Q: What does DFT-r2SCAN give for the La-Zn-Pb compound LaZnPb (space group P6₃/mmc)?
A: The magnetic moment is 0.00 μ_B/atom.

Q: What does DFT-r2SCAN give for alpha-RhBi₂?
A: The magnetic moment is 0.00 μ_B/atom.

Task: estimate the DFT-r2SCAN result for the barium niobium oxide Ba₃Nb₂O₈ (space group R-3).
Answer: magnetic moment 0.00 μ_B/atom

Q: What does DFT-r2SCAN give for the yttrium copper germanide Y₂CuGe₆ (space group Amm2)?
A: The magnetic moment is 0.00 μ_B/atom.

Task: estimate the DFT-PBE result for the thallium lanthanum fluoride Tl₂LaF₅ (space group P6₃/mmc).
Answer: magnetic moment 0.00 μ_B/atom

Q: What does r2SCAN+rVV10 give for TiPO₃F₃ (space group P-1)?
A: The magnetic moment is 0.00 μ_B/atom.

Task: estimate the DFT-PBE result for Ge₅O₃(BO₃)₂Te₄ (space group C2).
Answer: magnetic moment 0.00 μ_B/atom

Q: What does DFT-r2SCAN give for the lithium manganese nitride Li₂MnN₂ (space group I4₁/amd)?
A: The magnetic moment is 0.00 μ_B/atom.

Q: What does DFT-PBE give for the La-Sn compound La₂Sn₅ (space group Cmmm)?
A: The magnetic moment is 0.00 μ_B/atom.

Task: estimate the r2SCAN+U result for the cesium iron oxide Cs₂FeO₃ (space group Cmcm) (remark: the magnetic order is undecided).
Answer: magnetic moment 0.67 μ_B/atom

Task: estimate the DFT-r2SCAN result for the Li-Pd-Sn compound Li₂Pd₂Sn (space group R-3m).
Answer: magnetic moment 0.00 μ_B/atom

Q: What does DFT-r2SCAN give for the zirconium palladium boride ZrPdB (space group F-43m)?
A: The magnetic moment is 0.00 μ_B/atom.